r²SCAN+rVV10 gives tetragonal Cu2MgSiTe4 (I-42m, no. 121) an abs(CQ) for Mg of 3.11 MHz, a max. NQR freq. (Mg) of 0.934 MHz, an electric field gradient Vzz at Si of 0.045 ×10²¹ V/m², an electric field gradient asymmetry η at the silicon nucleus of 0.00, an electric field gradient Vzz at Te of 42.4 ×10²¹ V/m² and an electric field gradient asymmetry η at the tellurium nucleus of 0.02. DFT-r2SCAN gives trigonal ordered Ba0.5Ca0.5CuSi (P-3m1, no. 164) an abs(CQ) for Ca of 1.10 MHz, a max. NQR freq. (Ca) of 0.236 MHz, an electric field gradient Vzz at Cu of 4.04 ×10²¹ V/m², an electric field gradient asymmetry η at the copper nucleus of 0.00, an abs(CQ) for Cu of 21.5 MHz and a max. NQR freq. (Cu) of 10.7 MHz. r²SCAN+rVV10 gives orthorhombic BaEuMnS3 (Cmcm, no. 63) an abs(CQ) for Eu of 63.1 MHz, a max. NQR freq. (Eu) of 18.8 MHz, an electric field gradient Vzz at Mn of -3.55 ×10²¹ V/m², an electric field gradient asymmetry η at the manganese nucleus of 0.41, an abs(CQ) for Mn of 28.3 MHz and a max. NQR freq. (Mn) of 8.23 MHz. DFT-r2SCAN gives monoclinic MgHfAu6 (C2/m, no. 12) an abs(CQ) for Hf of 418 MHz and a max. NQR freq. (Hf) of 83.7 MHz.